Calculations on Al0.67Sc0.33N (wurtzite), Ga content 8.33% of cation sites (film orientation (0001), +1% biaxial strain, Al28Sc16Ga4N48 simulation cell, one quasi-random structure) with DFT-PBEsol (remark: not checked against measurements) yield an a-axis lattice parameter of 3.304 angstrom and a lattice parameter c of 4.933 angstrom.
Calculations on the dissociation of Al(CH3CH(CH2)CH3)3F* into Al(CH3CH(CH2)CH3)2F* and CH3CH(CH2)CH3* on Al-terminated RuAl(100) with RPBE//rev-vdW-DF2 (remark: only an estimate, as no saddle converged) yield an activation energy (E_a) relative to the adsorbed reactant state of 0.67 eV.
Calculations on B bound to the C vacancy in TaC in Fm-3m with r²SCAN+rVV10 on rescaled r²SCAN geometries (remark: not checked against measurements) yield a base-10 logarithm of the number of vacancies per host atom needed to bind half of the boron atoms at 100 °C of -62.1, a base-10 logarithm of the number of vacancies per host atom needed to bind half of the boron atoms at 400 °C of -34.1 and a base-10 logarithm of the number of vacancies per host atom needed to bind half of the boron atoms at 800 °C of -21.2.
Calculations on a C atom (in C7H20NSi, which has no bond to the surface; bonded to 3 H and Si; C-Si 1.85 Å; one of 2 alike) of reacted SiMe3(NEt2) (turned into C7H20NSi (with H from the slab, with no bond to the surface)) on H-covered Ru(0001) (θ = 1 ML, fcc sites) (θ = 0.99 nm⁻²) with r²SCAN on r²SCAN+rVV10 geometries (remark: other products may be lower; the hole is probably overscreened in this small cell; a charge-transfer final state, so the main line may lie higher) yield a Bader charge of C with the core hole (hole charge included) of -1.50 e and an extra electrons in the adsorbate's Bader volumes with the core hole relative to the ground state (overestimate of charge transfer) of 0.46.
With RPBE//r²SCAN+rVV10, we obtain for the etch step CH3F(g) → CH3 (on 1 Al and 2 Ni) + F (on 1 Al) (CH3F breaking its C-F bond) on clean (110) surface of NiAl (0.92 nm² surface cell) (remark: not checked against measurements) an E(TS) − E(adsorbed state) of 0.75 eV, an energy of the TS referenced to the separated reactants of 0.90 eV, a reverse reaction barrier of 1.65 eV and an effective barrier, defined as the largest rise from any state to a later state of 0.90 eV.
Calculations on a free-standing (011) film of 8 cation layers cut from polar orthorhombic (Pca21) ZrO2 (polar axis c, with 1 × (3 O replaced by 2 N) on each face per 38 Å² cell) with LDA on r²SCAN+rVV10 geometries (remark: not checked against measurements; it may have no barrier to the lower form; only metastable) yield a vacuum level of the positively polarized surface relative to the negatively polarized surface of -0.90 eV.
With ωB97M-V//ωB97X-D3(BJ), we obtain for the gas-phase dissociation BMe(OH)⁻ → BMe + OH⁻ (remark: not checked against measurements) an energy of dissociation at 0 K of 3.56 eV.
Calculations on the gas-phase reaction e + GeF2(OH) → GeF(OH) + F⁺ + 2e with ωB97M-V//ωB97X-D3(BJ) (remark: not checked against measurements) yield a thermochemical threshold at 0 K of 20.29 eV.
Calculations on a free-standing (101) slab of monoclinic (P21/c) Hf0.5Zr0.5O2 with 3 cation layers (Hf and Zr ordered on alternating planes, unpassivated) with r²SCAN+rVV10 (remark: not checked against measurements; the film left that phase as it relaxed, and what it became depends on the search) yield a mean cation–anion bond length in cation layer 1 (numbered from the higher-vacuum-level side) of 2.025 angstrom, a mean cation–anion bond length in cation layer 2 (numbered from the higher-vacuum-level side) of 2.058 angstrom and a mean cation–anion bond length in cation layer 3 (numbered from the higher-vacuum-level side) of 2.031 angstrom.
Calculations on an O atom (bonded to 3 Al at 1.76 to 2.08 Å; 4.8 Å from the defect's centre; 3.5 Å into the amorphous Al2O3 from the interface) at an O vacancy (charge 0; 5.4 Å into the amorphous Al2O3 from the interface) in a stack of Al2O3 (amorphous) on Ga2O3(-201) (β phase) with PBEsol ΔSCF on HSE06 geometries (remark: atoms' shifts narrowly missed their lab check; one small model of the interface; the glass has partly ordered) yield a ΔE_B(O 1s) relative to the same atom in the defect-free system of -0.07 eV, an O 1s binding-energy shift excluding final-state screening, vs. the same atom with no defect of 0.04 eV and a final-state (screening) contribution to the O 1s binding energy shift relative to the same atom in the defect-free structure of -0.11 eV.
Calculations on the reaction CH3CHCHC* → CH3CCHC* + H* on Ni/Si-terminated NiSi(010) (axes b < a < c) with harmonic transition-state theory on r²SCAN+rVV10//rev-vdW-DF2 (remark: the same calculation in rev-vdW-DF2 missed its lab check on barriers) yield a log10 of the forward rate constant in s⁻¹ at 200 °C of 0.2, a log10 of the forward rate constant in s⁻¹ at 300 °C of 2.5, a log10 of the forward rate constant in s⁻¹ at 400 °C of 4.1 and a base-10 logarithm of the per-site reverse rate constant in s⁻¹ at 300 °C and unit coverages of 1.5.
With DFT-HSE06, we obtain for a C-on-O substitution (CO) in rock-salt MgO a nearest-neighbor C-O distance (charge state +6) of 1.28 angstrom, a distance of the C atom from the lattice site, charge +6 of 2.11 angstrom, a nearest-neighbor C-O distance (charge state +4) of 1.45 angstrom, a distance of the C atom from the lattice site, charge +4 of 1.78 angstrom, a nearest-neighbor C-Mg distance (charge state +1) of 2.24 angstrom and a distance of the C atom from the lattice site, charge +1 of 0.00 angstrom.